Calculated properties

Task: estimate the ωB97X-D3(BJ) result for gaseous C2F5Cl⁺ (doublet, cation of: chloropentafluoroethane).
Answer: maximum Hirshfeld spin population on a single C atom 0.25 and Cl Hirshfeld spin population 0.15